With HSE06, we obtain for interstitial Pd (Pdᵢ) in monoclinic zirconia (space group P2₁/c) (remark: a lower state may be missing; a charge may not be stable; this method missed its lab check on levels) a no-phonon line energy for hole trapping by the defect in charge state +1 of 3.10 eV, a structural relaxation energy after a defect of charge +1 captures a hole of 1.34 eV, a ⟨ħω⟩ (h⁺ capture, initial q = +1) of 62 meV, a lower limit of the Huang-Rhys parameter for hole capture at q = +1 of 21.7, a classical hole capture barrier from the configuration coordinate diagram (initial charge +1) of 0.57 eV and a vertical emission energy for radiative hole capture by the +1 state of 1.75 eV.
Calculations on the reaction CH3C(O)CHC(CH2)O* + O* → CH2C(O)CHC(CH2)O* + OH* on Co(0001) with optB88-vdW//rev-vdW-DF2 (remark: not checked against measurements) yield a surface reaction energy ΔE, each adsorbate in its own cell of 0.27 eV.
With RPBE//rev-vdW-DF2, we obtain for the reaction C₂H₄* + O* → CH₂CH* + OH* on the Rh(211) surface (remark: not checked against measurements) a surface reaction energy ΔE, each adsorbate in its own cell of -0.10 eV.
With rev-vdW-DF2, we obtain for SiH3 adsorbed on Mo(110) precovered with 8.9 Cl per nm² (1.12 nm² cell) (remark: this method missed its lab check on clean surfaces; the layer rearranges into a higher form than its reference, and a lower one may exist) a formation energy relative to SiH₄(g) and H₂(g) of 0.15 eV and a change in adsorption energy relative to the clean surface (positive = weaker binding) of 2.26 eV.